Computed values

According to r²SCAN with HSE06 band edges, substitutional lithium on the hafnium site in ordered Hf₀.₅Zr₀.₅O₂ [P2₁] (ordered phase of the alloy) (remark: a charge may not be stable; the host's gap may be too narrow; the carriers probably lie mostly on the host's atoms) has a (0/+1) donor level above the valence band of 0.87 eV, a (0/+1) donor level below the conduction band of 4.84 eV, a (−1/0) acceptor level above the valence band of 1.07 eV and a (−1/0) acceptor level below the conduction band of 4.64 eV.
According to HSE06, a defect pair of substitutional calcium on the aluminum site and substitutional calcium on the aluminum site in α-Al₂O₃ [R3̄c] (energetically preferred configuration in each charge state) (remark: not checked against measurements) has a (−1/0) acceptor level above the valence band of 1.49 eV, a pressure coefficient of ε(0/-1) − EV of -8 meV/GPa and a ∂(E_CBM − ε(0/-1))/∂P of 60 meV/GPa.
According to r2SCAN, interstitial H next to interstitial O in 4H-SiC [P63mc] (net spin 1 μB at charge 0 and 0 μB at charge -1, in a metastable form at charge 0) (remark: one charge is never the lowest (negative U); this method missed its lab check) has a (−1/0) acceptor level above the valence band of 0.38 eV and a (−1/0) acceptor level below the conduction band of 2.22 eV.
According to DD-r²SCAN, a defect pair of substitutional nitrogen on the oxygen site and an oxygen vacancy in monoclinic HfO₂ (O sites: CN = 3 to Hf, d_avg = 2.08 Å, and CN = 3 to Hf, d_avg = 2.08 Å, M = 0 μB (q = +3), 1 μB (q = +2), metastable at q = +3) (remark: one charge is never the lowest (negative U)) has a (+2/+3) triple donor level above the valence band of 1.50 eV and a (+2/+3) triple donor level below the conduction band of 5.08 eV.
At the HISS level, a defect pair of substitutional sulfur on the nitrogen site and an aluminum vacancy in 2H-AlN (spin state with total moment 3 μB for defect charge +1 and 2 μB for defect charge 0) (remark: the spin is unsure; this method missed its lab check) shows a (0/+1) donor level above the valence band of 2.08 eV and a (0/+1) donor level below the conduction band of 4.54 eV.